Calculated properties

ωB97M-V//r²SCAN+rVV10 gives the reaction O-[C3H7Cl2Si]* + HfCl4 → O-HfCl3* + [C3H7Cl2Si]Cl* at a full inhibitor layer of trichloro(propyl)silane (bound by Si(nPr)Cl3 + H* → SiC3H7Cl2* + HCl; 2.5 per nm²), less one molecule per cell, on amorphous HfO<sub>2</sub> surface bearing 6.7 OH groups per nm² (simulation cell cross-section 1.19 nm²) (remark: not checked against measurements; an unconfirmed saddle; one patch of a glass that a learned potential made) an E<sub>TS</sub> − E(separated reactants) of -0.62 eV and an energy barrier with respect to the adsorbed state of 1.54 eV.
r²SCAN+rVV10 predicts that the reaction Hf(NMe2)4 → C8H23HfN4* + H* (by C-H scission; Hf(NMe2)4 = tetrakis(dimethylamido)hafnium) at a full inhibitor layer of octylphosphonic acid (bound by OctPO3H2 → PC8H18O3* + ½ H2; 5.4 per nm²), less one molecule per cell, on clean W(110) (simulation cell cross-section 1.48 nm²) (remark: not checked against measurements; from a constrained structure, not a true saddle; the inhibitors move aside, over an unknown barrier; the reference layer relaxed to a lower form) has an E<sub>TS</sub> − E(separated reactants) of 5.88 eV, an energy barrier with respect to the adsorbed state of 6.44 eV and a change in transition-state energy on inhibition, inhibited minus uninhibited, most favourable site on each surface of 9.50 eV.